[PBEsol] Ti2ZrHfSi8 (C2) (remark: doubtful: it relaxed to a cell whose proportions differ from the given one's by over 8%): density of states within about 0.4 eV of the Fermi energy = 0.273 states/eV per atom
[r2SCAN] MgZrInC (P-6m2), O substituting for C, 1 in 8: density of states within about 0.4 eV of the Fermi energy = 0.266 states/eV per atom
[LDA] Sr2TiNbO6 (P4/mmm), Sn substituting for Ti, 1 in 4: density of states within about 0.4 eV of the Fermi energy = 0.218 states/eV per atom
[r2SCAN] MoWP2I2 (Pmc21): density of states within about 0.4 eV of the Fermi energy = 0.545 states/eV per atom
[PBE] Pt3GeSi (Cmcm): density of states within about 0.4 eV of the Fermi energy = 0.333 states/eV per atom
[r2SCAN] ordered Ge0.125Sn0.875 (P-43m), P(Ge) center, substituted fraction x = 1/4: density of states within about 0.4 eV of the Fermi energy = 0.113 states/eV per atom
[PBEsol] SnSi2CGe2 (P1), P(C) center (3-fold site), substituted fraction x = 1/6: density of states within about 0.4 eV of the Fermi energy = 0.185 states/eV per atom
[PBE] tistarite (Ti2O3), Zr(Ti) center, with 25% zirconium (remark: doubtful): density of states within about 0.4 eV of the Fermi energy = 0.506 states/eV per atom